Calculated properties

Within DFT (r2SCAN), orthorhombic ZrCoSi(101) (No. 62) (Zr2Si-terminated, with Co beneath) is found to have an outward shift δz of outer Zr atoms with respect to mid-slab of -0.10 Å and an outward shift δz of outer Si atoms with respect to mid-slab of -0.10 Å.
Within DFT (r2SCAN), orthorhombic Al4SnO7(210) (No. 31) (AlO3-terminated, with Al beneath) is found to have an outward shift δz of outer Al atoms with respect to mid-slab of -0.67 Å.